Formula, Space group, System, Functional, Remark, Result
MgCd4Se5, R3m, -1.2% biaxial strain in the (0001) plane, r²SCAN+D3(BJ)-ATM, -, "energy relative to the unstrained cell 2.197 meV/atom; mean in-plane stress, positive in tension -1.056 GPa"
Y3NiLi2Al3, P-62m, on the lattice of Y3NiZn2Al3, DFT (r2SCAN), "doubtful: a missing or small moment may come from starting with too little spin, or none", phonon-limited resistivity at 300 K 73 μΩ cm
ordered AlSb0.75As0.25, #221, -, DFT (r2SCAN), -, highest zone-centre vibration of the computed cell 233.2 cm⁻¹
CuGaAl, #216, -, DFT-PBEsol, -, "elastic constant C44 58.70 GPa; Drude plasma energy (mean over directions) 8.303 eV; resistivity times mean free path, ρλ (mean over directions) 9.039 10⁻¹⁶ Ω m²; Poisson's ratio (Hill average) 0.296; longitudinal speed of sound in a polycrystal 5.360 km/s; transverse speed of sound in a polycrystal 2.885 km/s"
RuPtCuAl, F-43m, -, DFT (r2SCAN), -, "density of states within about 0.2 eV of the Fermi level 0.872 states/eV per atom; mean Fermi velocity 3.670 10⁵ m/s; Drude plasma energy (mean over directions) 5.452 eV; resistivity times mean free path, ρλ (mean over directions) 7.032 10⁻¹⁶ Ω m²"
Bi3SbO2Te4, #8, -, DFT (r2SCAN), -, mean distance from the Te site to its first shell of neighbours 3.327 Å
FeZnSn2O6, #146, -, DFT (r2SCAN), "doubtful: the run may have ended in a false, metastable or unconverged electronic or spin state; without LO-TO splitting", highest zone-center phonon frequency 614 cm-1
MoTlOCl4, #5, "+1.5% biaxial strain in (100), no Poisson relaxation", r²SCAN+rVV10, -, "largest spin moment on one atom 0.466 μB; energy relative to the unstrained cell 1.910 meV/atom; mean in-plane stress, positive in tension 0.820 GPa"
ZrTiPt2Si2, #115, (100)-plane biaxial strain: -2.4%, DFT-PBEsol, -, volume 17 Å³/atom
MnFe2Co, #139, -, MACE-MPA-0 (machine-learned potential), -, elastic constant C44 110.6 GPa; Poisson's ratio (Hill average) 0.223; longitudinal speed of sound in a polycrystal 4.905 km/s; transverse speed of sound in a polycrystal 2.929 km/s; elastic Debye temperature 432.8 K
CaScZn4, #47, (001)-plane biaxial strain: -2%, r²SCAN+D3(BJ), -, "density of states within about 0.2 eV of the Fermi level 0.478 states/eV per atom; energy relative to the unstrained cell 6.589 meV/atom; mean in-plane stress, positive in tension -2.984 GPa"
NiRh3Al6, #38, -, DFT-PBEsol, -, density of states within about 0.4 eV of the Fermi level 0.421 states/eV per atom; highest zone-centre vibration of the computed cell 389.9 cm⁻¹